| Crystal | Symmetry | Case | Functional | Remark | Defect formation energy [eV] |
|---|---|---|---|---|---|
| Mg-Ni-In compound Mg2Ni3In | P63/mmc | neutral In vacancy, 36-atom cell, from the pure elements | r2SCAN+rVV10 | doubtful: it includes the strain energy of another functional's geometry | 2.32 |
| HfVS4 | P-3m1 | neutral V-on-Hf antisite, 36-atom cell, from the pure elements | HSE06+D3(BJ) | doubtful: it includes the strain energy of another functional's geometry | 2.66 |
| CsCaSbCl6 | P312 | neutral O interstitial, 27-atom cell, from the pure elements | HSE06 | - | 0.72 |
| Au-In-Sn compound Au3In5Sn | P3m1 | neutral antisite Au on the In sublattice (site 1 of 5), 36-atom cell, from the pure elements | r2SCAN | - | 0.43 |